DFT results

Task: estimate the PBEsol+D3(BJ) result for Cd2MgHgS2Te2 (space group Cm) (remark: doubtful: it includes the strain energy of another functional's geometry).
Answer: ΔH_mix relative to CdHgSTe (P3m1) and CdMgSTe (P3m1) -7.502 meV atom⁻¹

Q: What does hybrid DFT (HSE06) give for Cd6Mg5HgS6Te6 (space group P31m) (remark: doubtful: it includes the strain energy of another functional's geometry)?
A: The ΔH_mix relative to CdHgSTe (P3m1) and CdMgSTe (P3m1) is 13.52 meV atom⁻¹.

Q: What does PBEsol+D3(BJ) give for Cd6MgHg5S6Te6 (space group P31m) (remark: doubtful: it includes the strain energy of another functional's geometry)?
A: The ΔH_mix relative to CdHgSTe (P3m1) and CdMgSTe (P3m1) is 17.65 meV atom⁻¹.